Calculated properties

Formula  Space group  Case  Method  Remark  Result
magnesia  Fm-3m  Nb_Mg defect, M_tot = 1 μ_B at q = +2, M_tot = 2 μ_B at q = +1  DD-r²SCAN  the carrier changes its orbital on the way; from an extrapolated curve; such barriers missed their lab check, and real ones can be far lower  classical activation energy for electron capture at charge +2, from the CC diagram 1.37 eV; classical barrier for hole capture at charge state +1 (configuration-coordinate diagram) 1.90 eV
H2* dissociation to 2 H* on Rh(211) + 2.2 MeCp/nm²  -  lateral cell area: 1.78 nm²  harmonic transition-state theory on r²SCAN+rVV10//rev-vdW-DF2  the same calculation in rev-vdW-DF2 missed its lab check on clean surfaces' barriers; any barrier to entering the layer is left out; no saddle, as the path falls straight to the products; the slab's lower magnetic state isn't used  log₁₀ of the reaction probability per gas-surface collision at 300 °C, without blocking by the layer 0.0
wurtzite aluminum nitride  -  C_N–C_N center, in the q = 0 charge state  r²SCAN  such values missed their lab check  initial-state N 1s BE shift vs. the perfect crystal (avg. of 2 atoms, 2.8 Å from defect center) -0.27 eV; initial-state N 1s BE shift vs. the perfect crystal (avg. of 2 atoms, 2.9 Å from defect center) -0.08 eV; initial-state N 1s BE shift vs. the perfect crystal (avg. of 2 atoms, 3.5 Å from defect center) -0.09 eV; initial-state N 1s BE shift vs. pristine bulk (one atom, 3.8 Å from defect center) -0.11 eV; initial-state N 1s BE shift vs. pristine bulk (one atom, 4.4 Å from defect center) 0.24 eV
vanadium mononitride  P-6m2  Ag_i migration  r²SCAN  not checked against measurements; a lower path may be missing  migration energy for three-dimensional diffusion 1.26 eV; solution energy at the highest saddle point, relative to bulk Ag 16.62 eV; E_m for the direct interstitial mechanism, solute never residing on a host site 1.00 eV
the reaction SiHCl3* → SiCl3* + H* on Si-terminated CoSi2(111) precovered with 6.3 CH2CHCH2 per nm²  -  1.12 nm² cell  r²SCAN+rVV10//rev-vdW-DF2  the same calculation in rev-vdW-DF2 missed its lab check on clean surfaces' barriers; the barrier may be too high, as the path starts above the reactants' lowest state; the surface itself rearranges; the layer rearranges into a higher form than its reference, and a lower one may exist; the search may have missed a lower arrangement of the layer; the barrier may be too low, as DFT didn't follow the whole path  E_TS − E(gas-phase reactant) 1.89 eV
BP (F-43m) at 6.25% C occupancy of the P site (2.7×10²¹ C atoms per cm³)  -  periodic charge-neutral doping, pristine r2SCAN lattice constants, SOC not included  LAK on r²SCAN geometries  not checked against measurements  impurity scattering potential for holes (rms matrix element times cell volume) at q = 0.98 Å⁻¹ and 0.48 eV from the valence band edge 5 eV Å³
initially bare GaAs(110), after adsorbing 8.9 Cl per nm²  -  1.35 nm² cell  HSE06//r²SCAN+rVV10  a rebuilt layer, which a real surface needn't reach; r2SCAN+rVV10 missed its lab check on level shifts  vacuum level shift relative to the unmodified surface, referenced to the electrostatic potential deep in the slab 1.41 eV
α-cristobalite SiO2(101) at a hydroxyl coverage of 4.9 nm⁻² (one OH per silanol Si)  -  reaction O-SiH2Me* + NH3 → O-SiHMe(NH2)* + H2 (co-reactant's ligand exchange; following O-H* + SiH3Me → O-SiH2Me* + H2; the grafted Si is bonded to one O of the surface), lateral cell size 1.63 nm²  transition-state theory on HSE06-D3(BJ)//r²SCAN+rVV10 with a ωB97M-V cluster correction  r2SCAN+rVV10 missed its lab check on barriers; a higher saddle may lie on the way  log10 of the reaction rate per free site (s⁻¹) from the gas phase at 1 Torr and 100 °C -10.1; log10 of the reaction rate per free site (s⁻¹) from the gas phase at 1 Torr and 200 °C -7.9; log10 of the reaction rate per free site (s⁻¹) from the gas phase at 1 Torr and 300 °C -6.5; log10 of the reaction rate per free site (s⁻¹) from the gas phase at 1 Torr and 400 °C -5.5; log10(k/s⁻¹) from the adsorbed state at 100 °C -8.3; log10(k/s⁻¹) from the adsorbed state at 200 °C -4.4
aqueous conversion of [Cu(C5HF6O2)(H2O)4]⁺ (octahedral, doublet, ligand bound by 2 carbonyl O) to [Cu(C5HF6O2)(H2O)3]⁺ (square pyramidal, doublet, ligand bound by 2 carbonyl O)  -  balanced by liquid water; ligand, in any protonation state: hexafluoroacetylacetonate  ωB97M-V/SMD//B3LYP-D4 with no outer waters  not checked against measurements  Gibbs energy change under standard-state conditions at 25 °C 4.2 kJ/mol
Si-N bond scission by aqueous HF in Si(OH)3-NHSiH3 (a model cluster for Si3N4)  -  explicit solvation by 2 further H2O, 1 mol dm⁻³ etchant, by an associative mechanism  ωB97M-V/C-PCM//B3LYP-D4  this method missed its lab check; ωB97M-V's Si-N barriers are far below those from measured etch rates  Gibbs free energy of activation ΔG‡ at 25 °C for the greatest climb from the reactants or any previously reached minimum 59.2 kJ/mol; log10 of the pseudo-first-order Eyring rate constant per bond in s⁻¹ at 25 °C and 1 mol/L etchant 2.4
the gas-phase dissociative electron attachment e⁻ + P(SMe)3 → P(SMe)2⁻ + SMe  -  -  CCSD(T)//ωB97X-D3(BJ)  not checked against measurements  reaction threshold energy from thermochemistry at 0 K 0.88 eV
hydroxylated rutile SnO2(110), with 4.7 terminal OH and 4.7 bridging OH per nm²  -  surface O atom (bonded to H and Sn, and to Ga of the adsorbate; donating an H bond to O; 0.1 Å above the adsorbate-free surface's top heavy atom) beside the adsorbed product of the step O-GaEt2* + H2O → O-GaEt(OH)* + C2H6 (earlier: GaEt3 binds at O-H and loses Et as C2H6), coverage 0.78 per nm²  HSE06 ΔSCF on r²SCAN+rVV10 geometries  its lab check passed, but had no case like this; the product may have lower forms  BE(O 1s) relative to E_vac of the surface prior to adsorption (single-line experimental calibration) 537.47 eV; binding energy offset of the oxygen 1s photoemission peak from the substrate's own peak 1.44 eV